First-principles data

According to derived from HSE06, and from the study of doping limits (r2SCAN, against HSE06's band edges), Ba4MgSi2N6 (space group Fddd) has an energy difference between the n-type and p-type doping limits of 2.17 eV.